Computed values

Calculations on CaMgRh2N2 [P4/mmm] with HSEsol (remark: doubtful: the cell and its end members may not have kept one structure) yield an enthalpy of mixing ΔH_mix from the P4/mmm end members CaRhN and MgRhN of 93.02 meV/atom.